Q: What does r2SCAN and r2SCAN+rVV10 give for orthorhombic Sn₂SeS (space group Pmc2₁)?
A: The maximum Pockels coefficient r_max is 7.39 pm/V, the largest EO figure of merit n³r is 384 pm/V and the maximum electro-optic figure of merit n³r/ε (ε along the field) is 12.3 pm/V.

Task: estimate the r2SCAN and r2SCAN+rVV10 result for rhombohedral BaSrTeSe (space group R3m).
Answer: maximum Pockels coefficient r_max 0.44 pm/V, largest EO figure of merit n³r 5.16 pm/V and maximum electro-optic figure of merit n³r/ε (ε along the field) 0.47 pm/V

Task: estimate the r2SCAN and r2SCAN+rVV10 result for tetragonal MgAl₂Te₄ (space group I-4).
Answer: maximum Pockels coefficient r_max 3.41 pm/V, largest EO figure of merit n³r 54.6 pm/V and maximum electro-optic figure of merit n³r/ε (ε along the field) 6.43 pm/V

Q: What does r2SCAN give for MgRh2SnO6 (space group R3)?
A: The maximum Pockels coefficient r_max is 2.81 pm/V, the largest EO figure of merit n³r is 64.5 pm/V and the maximum electro-optic figure of merit n³r/ε (ε along the field) is 5.04 pm/V.

Task: estimate the r2SCAN result for SmMg2H7 (space group P41212).
Answer: maximum Pockels coefficient r_max 0.69 pm/V, largest EO figure of merit n³r 9.66 pm/V and maximum electro-optic figure of merit n³r/ε (ε along the field) 0.50 pm/V

Q: What does r2SCAN and r2SCAN+rVV10 give for AgAlP2S6 (space group C2)?
A: The maximum Pockels coefficient r_max is 1.74 pm/V, the largest EO figure of merit n³r is 32.1 pm/V and the maximum electro-optic figure of merit n³r/ε (ε along the field) is 2.69 pm/V.

Q: What does r2SCAN give for Sn4OF6 (space group P212121)?
A: The maximum Pockels coefficient r_max is 1.25 pm/V, the largest EO figure of merit n³r is 7.83 pm/V and the maximum electro-optic figure of merit n³r/ε (ε along the field) is 0.49 pm/V.

Task: estimate the r2SCAN result for rhombohedral MgS (space group R3m).
Answer: maximum Pockels coefficient r_max 1.30 pm/V, largest EO figure of merit n³r 9.67 pm/V and maximum electro-optic figure of merit n³r/ε (ε along the field) 1.47 pm/V

Q: What does r2SCAN give for orthorhombic CsB₃O₅ (space group P2₁2₁2₁)?
A: The maximum Pockels coefficient r_max is 1.85 pm/V, the largest EO figure of merit n³r is 7.05 pm/V and the maximum electro-optic figure of merit n³r/ε (ε along the field) is 1.23 pm/V.

Task: estimate the r2SCAN result for cubic CsClO₄ (space group F-43m).
Answer: maximum Pockels coefficient r_max 0.28 pm/V, largest EO figure of merit n³r 0.87 pm/V, maximum electro-optic figure of merit n³r/ε (ε along the field) 0.19 pm/V and optical refractive index 1.452
When CsClO4 (Pnma) is measured, the refractive index is 1.48 (at 589 nm).

Q: What does r2SCAN and r2SCAN+rVV10 give for rhombohedral YInTeS (space group R3m)?
A: The maximum Pockels coefficient r_max is 6.28 pm/V, the largest EO figure of merit n³r is 166 pm/V and the maximum electro-optic figure of merit n³r/ε (ε along the field) is 8.21 pm/V.

Task: estimate the r2SCAN result for tetragonal Sc₂Zr₈O₁₉ (space group P-4m2).
Answer: maximum Pockels coefficient r_max 0.72 pm/V, largest EO figure of merit n³r 7.92 pm/V and maximum electro-optic figure of merit n³r/ε (ε along the field) 0.16 pm/V